Calculated properties

- Mn5Ru6Si (Immm): DFT-r2SCAN avg. Bader vol. (Mn) 10.1 Å³, avg. Bader vol. (Ru) 16.2 Å³, avg. Bader vol. (Si) 10.4 Å³